Q: What does r2SCAN+rVV10 give for the reaction AlBr2* + F* + SiBr4(g) → AlBr3* + SiFBr3(g) at a top Al atom (originally bonded to 3 F and 3 O) on fluorinated α-Al₂O₃(0001) with 10.2×10¹⁴ F/cm² (surface: rebuilt, cell area: 1.37 nm²) (remark: not checked against measurements; a state may be metastable; the surface has many rebuilt forms, and lower ones may exist)?
A: The reaction energy of ligand uptake is 0.16 eV.